Computed values

| Crystal | Symmetry | Method | Remark | Result |
|---|---|---|---|---|
| AgSb<sub>2</sub>As | P4mm, #99 | r2SCAN | - | ratio of the two largest principal plasma energies (smaller/larger) 1; planar-surface α<sub>s</sub> 19 %; visible light transmittance of a film 200 nm thick 0.00 %; −ε′/ε″ (555 nm) 1.20; reflectance (555 nm) 84 %; ΔR between polarizations at 555 nm 21 points |
| WMgC<sub>2</sub> | R-3m, #166 | r2SCAN | - | ratio of the two largest principal plasma energies (smaller/larger) 1; planar-surface α<sub>s</sub> 50 %; visible light transmittance of a film 10 nm thick 31 %; −ε′/ε″ (633 nm) 0.15; reflectance (633 nm) 52 %; ΔR between polarizations at 633 nm 33 points |
| AlMo<sub>3</sub>Nb<sub>3</sub>Si | R3, #146 | r2SCAN | - | ratio of the two largest principal plasma energies (smaller/larger) 0.98; planar-surface α<sub>s</sub> 38 %; visible light transmittance of a film 10 nm thick 16 %; −ε′/ε″ (633 nm) 0.00; reflectance (633 nm) 57 %; ΔR between polarizations at 633 nm 1 points |
| Sn<sub>2</sub>Y<sub>5</sub>Se<sub>5</sub> | I4/mmm, #139 | r2SCAN | - | ratio of the two largest principal plasma energies (smaller/larger) 1; planar-surface α<sub>s</sub> 52 %; visible light transmittance of a film 200 nm thick 0.00 %; −ε′/ε″ (555 nm) 0.00; reflectance (555 nm) 27 %; ΔR between polarizations at 555 nm 2 points |
| GaAl2 | P4/nmm | r²SCAN+rVV10 | - | ratio of the two largest principal plasma energies (smaller/larger) 1; planar-surface α<sub>s</sub> 8 %; visible light transmittance of a film 10 nm thick 7 %; −ε′/ε″ (633 nm) 2.46; reflectance (633 nm) 91 %; ΔR between polarizations at 633 nm 1 points |
| Nb<sub>2</sub>N<sub>3</sub> | Pnma, #62 | r2SCAN | - | ratio of the two largest principal plasma energies (smaller/larger) 0.65; planar-surface α<sub>s</sub> 61 %; visible light transmittance of a film 10 nm thick 35 %; −ε′/ε″ (633 nm) 0.00; reflectance (633 nm) 38 %; ΔR between polarizations at 633 nm 2 points |
| Hf<sub>7</sub>C<sub>5</sub>Cl<sub>4</sub> | P-3m1, #164 | r2SCAN | - | ratio of the two largest principal plasma energies (smaller/larger) 1; planar-surface α<sub>s</sub> 56 %; visible light transmittance of a film 200 nm thick 3 %; −ε′/ε″ (555 nm) 0.00; reflectance (555 nm) 19 %; ΔR between polarizations at 555 nm 2 points |
| Ru<sub>7</sub>TiO<sub>16</sub> | Immm, #71 | r2SCAN | - | ratio of the two largest principal plasma energies (smaller/larger) 0.96; planar-surface α<sub>s</sub> 62 %; visible light transmittance of a film 10 nm thick 54 %; −ε′/ε″ (633 nm) 0.00; reflectance (633 nm) 40 %; ΔR between polarizations at 633 nm 10 points |
| NiLaO<sub>3</sub> | R-3c, #167 | r2SCAN | - | ratio of the two largest principal plasma energies (smaller/larger) 0.97; planar-surface α<sub>s</sub> 69 %; visible light transmittance of a film 10 nm thick 60 %; −ε′/ε″ (633 nm) 0.00; reflectance (633 nm) 28 %; ΔR between polarizations at 633 nm 3 points |
| 1T-tantalum disulphide | - | r2SCAN | - | ratio of the two largest principal plasma energies (smaller/larger) 1; planar-surface α<sub>s</sub> 55 %; visible light transmittance of a film 10 nm thick 59 %; −ε′/ε″ (633 nm) 0.18; reflectance (633 nm) 46 %; ΔR between polarizations at 633 nm 34 points |
| Li2Ga | Cmcm | r2SCAN | - | ratio of the two largest principal plasma energies (smaller/larger) 0.70; planar-surface α<sub>s</sub> 48 %; visible light transmittance of a film 10 nm thick 20 %; −ε′/ε″ (300 nm) 0.87; reflectance (300 nm) 62 %; ΔR between polarizations at 300 nm 23 points |
| IrLaCa<sub>2</sub>Ba | P4/mmm, #123 | r2SCAN | - | ratio of the two largest principal plasma energies (smaller/larger) 0.97; planar-surface α<sub>s</sub> 43 %; visible light transmittance of a film 10 nm thick 38 %; −ε′/ε″ (633 nm) 0.40; reflectance (633 nm) 59 %; ΔR between polarizations at 633 nm 1 points |
| ScTb<sub>3</sub>BaLi<sub>2</sub>Te<sub>6</sub> | R3m, #160 | r2SCAN | - | ratio of the two largest principal plasma energies (smaller/larger) 1; planar-surface α<sub>s</sub> 59 %; visible light transmittance of a film 10 nm thick 82 %; −ε′/ε″ (633 nm) 0.00; reflectance (633 nm) 17 %; ΔR between polarizations at 633 nm 10 points |
| Pt<sub>3</sub>S<sub>2</sub> | Cmmm, #65 | r²SCAN+rVV10 | - | ratio of the two largest principal plasma energies (smaller/larger) 0.52; planar-surface α<sub>s</sub> 43 %; visible light transmittance of a film 10 nm thick 25 %; −ε′/ε″ (633 nm) 0.12; reflectance (633 nm) 57 %; ΔR between polarizations at 633 nm 27 points |
| ordered HgSe<sub>0.8</sub>S<sub>0.2</sub> | R3m, #160 | r²SCAN+rVV10 | only rough, in a semimetal | ratio of the two largest principal plasma energies (smaller/larger) 1 |
| Al<sub>8</sub>Zn<sub>9</sub>Na<sub>2</sub> | P6<sub>3</sub>/mmc, #194 | r2SCAN | - | ratio of the two largest principal plasma energies (smaller/larger) 0.67; planar-surface α<sub>s</sub> 21 %; visible light transmittance of a film 10 nm thick 10 %; −ε′/ε″ (633 nm) 0.90; reflectance (633 nm) 80 %; ΔR between polarizations at 633 nm 4 points |